Simulation summary

* Ga<sub>3</sub>Se<sub>2</sub>S [Cm, No. 8], 2D slab, 2-layer slab: PBE+D3(BJ) electron effective mass 0.17 m₀
* TaNbC [P3m1], W substituting for Nb, 1 in 9: GGA-PBEsol energy of substitution 0.56 eV
* Al<sub>2</sub>AsSb [Pmn2<sub>1</sub>, No. 31]: GGA-PBEsol calculated largest energy gap near the Fermi level 0.750 eV, calculated energy of the lowest unoccupied state relative to the highest occupied state 0.750 eV
* MoRh [R-3m, No. 166], neutral V<sub>Rh</sub>, biaxial ε<sub>∥</sub> = -1% in (0001) ({111} in cubic indices), 32 atoms/cell: r²SCAN DOS near E<sub>F</sub> (about ±0.4 eV) 0.952 states/eV per atom